Computed values

amorphous SiO2 surface with an OH density of 4.1 nm⁻², reaction [C6H4N3]* + MoCl5 → Cl* + [C6H4N3]MoCl4 at a full inhibitor layer of benzotriazole (bound by benzotriazole + OH* → C6H4N3* + H2O; 2.1 per nm²), surface cell area 1.45 nm² by r2SCAN+rVV10 (remark: not checked against measurements; from a constrained structure, not a true saddle; one patch of a glass that a learned potential made; the slab has a lower form) -> saddle-point energy relative to the isolated reactants 1.05 eV, transition-state energy relative to the adsorbed state 2.01 eV
amorphous Si3N4 surface with 4.3 NH2 nm⁻² and 4.3 NH nm⁻², reaction Ru(tmm)(CO)3 → Ru(tmm)(CO)2* + CO (Ru(tmm)(CO)3 = tricarbonyl(trimethylenemethane)ruthenium) at a full inhibitor layer of benzotriazole (bound by benzotriazole + NH2* → C6H4N3* + NH3; 3.4 per nm²), surface cell area 1.16 nm² by ωB97M-V//r2SCAN+rVV10 (remark: not checked against measurements; from a constrained structure, not a true saddle; its edge-sharing tetrahedra may be unusually reactive; one patch of a glass that a learned potential made; the slab has a lower form) -> saddle-point energy relative to the isolated reactants 2.63 eV, transition-state energy relative to the adsorbed state 3.32 eV, transition-state energy difference between the inhibited and uninhibited surfaces (inhibited − uninhibited, each at its best site) 1.78 eV
amorphous HfO2 surface with an OH density of 6.7 nm⁻², reaction O-H* + HfCp2Me2 → O-Hf(C5H5)2Me* + CH4 (HfCp2Me2 = bis(cyclopentadienyl)dimethylhafnium) at a full inhibitor layer of butanethiol (bound by BuSH + OH* → C4H9S* + H2O; 3.3 per nm²), less one molecule per cell,, surface cell area 1.19 nm² by r2SCAN+rVV10 (remark: not checked against measurements; one patch of a glass that a learned potential made; the top may be a constrained point on the way into the layer) -> saddle-point energy relative to the isolated reactants -0.39 eV, transition-state energy difference between the inhibited and uninhibited surfaces (inhibited − uninhibited, each at its best site) 0.05 eV
pristine Ru(0001), reaction Ru(EtCp)2 → C14H17Ru* + H* (by C-H scission; Ru(EtCp)2 = bis(ethylcyclopentadienyl)ruthenium) at a full inhibitor layer of 2,2,6,6-tetramethyl-3,5-heptanedione (enol) (bound by Hthd → C11H19O2* + ½ H2; 1.9 per nm²), surface cell area 1.57 nm² by rev-vdW-DF2//r2SCAN+rVV10 (remark: not checked against measurements; an unconfirmed saddle) -> saddle-point energy relative to the isolated reactants 1.33 eV, transition-state energy relative to the adsorbed state 1.89 eV, transition-state energy difference between the inhibited and uninhibited surfaces (inhibited − uninhibited, each at its best site) 3.17 eV
pristine W(110), reaction Hf(OiPr)4 → Hf(OiPr)3* + OiPr* (Hf(OiPr)4 = tetraisopropoxohafnium) at a full inhibitor layer of butanethiol (bound by BuSH → C4H9* + S* + ½ H2; 2.7 per nm²), surface cell area 1.48 nm² by rev-vdW-DF2//r2SCAN+rVV10 (remark: not checked against measurements; an unconfirmed saddle; the inhibitors move aside, over an unknown barrier) -> saddle-point energy relative to the isolated reactants 0.37 eV, transition-state energy difference between the inhibited and uninhibited surfaces (inhibited − uninhibited, each at its best site) 3.27 eV
amorphous Al2O3 surface with an OH density of 7.2 nm⁻², reaction O-H* + HfCl4 → O-HfCl3* + HCl, surface cell area 1.11 nm² by ωB97M-V//r2SCAN+rVV10 (remark: r2SCAN+rVV10 missed its lab check on barriers; one patch of a glass that a learned potential made; other bonds change too; the saddle may be that of another motion; the slab has a lower form) -> saddle-point energy relative to the isolated reactants -1.92 eV